{"compound": "Al vacancy near the interface of Al0.25Ga0.75N strained in-plane to the GaN(0001) lattice", "system": "6.1 Å into the Al0.25Ga0.75N from interface 2, the N face, (000-1), of GaN against Al0.25Ga0.75N, at a site bonded to 4 N, Fermi level at the VBM of GaN, against fcc Al", "method": "HISS", "remark": "one site in one model; a hybrid's energy for a metal is a doubtful reference; not checked against measurements", "formation energy (q = 0) [eV]": 10.10, "formation energy (q = -1) [eV]": 11.71, "formation energy (q = -2) [eV]": 13.87, "formation energy (q = -3) [eV]": 16.39}
{"compound": "amorphous oxide of In and Ga in the atomic ratio 1:5", "system": "O atom (neighbours Ga at 1.83 Å (which has 4 O), Ga at 2.01 Å (5 O), In at 2.24 Å (5 O); 3.27 Å from the defect) at an O vacancy (charge 0; the missing O was bonded to 2 In and 2 Ga; nearest metals In at 2.0 Å, In at 2.0 Å, Ga at 2.1 Å, Ga at 2.5 Å and Ga at 3.1 Å), 1 eV broadening, energy scale calibrated to ZnO's measured peak", "method": "LAK with a full core hole on r2SCAN geometries", "remark": "not checked against measurements; a learned potential made the glass", "O K-edge absorption cross section at the 1st of 2 peaks [Mb]": 1.23, "X-ray absorption cross-section σ at the 2nd of 2 O K-edge peaks [Mb]": 0.65}